V3AsSe3 (space group P63/m); r2SCAN meta-GGA; volume 20.5 Å³/atom
hexagonal Zn3Rh (space group P6_3/mmc, no. 194); r2SCAN meta-GGA; volume 13.4 Å³/atom
rhombohedral Ga4Pd2RhY (space group R-3m, no. 166); r2SCAN meta-GGA; volume 16.8 Å³/atom
orthorhombic La3CmO4Cl4 (space group Pmm2, no. 25); r2SCAN meta-GGA; volume 19.3 Å³/atom
MgTiPt6 (space group P4/mmm); r2SCAN meta-GGA; volume 15.1 Å³/atom
monoclinic HgSrRbCl5 (space group C2/c, no. 15); r2SCAN+rVV10; volume 32.9 Å³/atom
tetragonal Ga4Sc3Ca (space group P4/mmm, no. 123); r2SCAN meta-GGA; volume 19.8 Å³/atom
Li2YBiTe4 (space group P2/m); r2SCAN+rVV10; volume 28.9 Å³/atom